{"formula": "O₂₄TiZr₁₁", "sg": "No. 1", "xc": "r²SCAN, of the electrons alone, at long wavelengths", "refractive index n": 2.264, "optical anisotropy Δn": 0.083}
{"formula": "elpasolite F₆GaNaRb₂", "xc": "r²SCAN, of the electrons alone, at long wavelengths", "refractive index n": 1.450, "optical anisotropy Δn": 0.000}